Simulation summary

Task: estimate the r2SCAN+rVV10 result for H2 adsorbed on amorphous Ta2O5 with 4.7 OH per nm², carrying the product of O-H* + MoO2Br2 → O-MoO2Br* + HBr (1.27 nm² cell) (remark: one patch of a glass that a learned potential made; the precursor's own reaction is doubtful; the reference surface relaxed to a lower form; the slab has a lower form).
Answer: d(H_ads–Ta_surf), shortest 3.49 Å and q_Bader of the adsorbed molecule 0.00 e